First-principles data

compound  symmetry  functional  maximum polar-mode LO frequency ωLO [cm-1]
Ba4CaMn2MoO12  R3m  r2SCAN+U and HSE06  870
Rb₄Nb₂Si₈O₂₃  P1̄, triclinic  r²SCAN  1204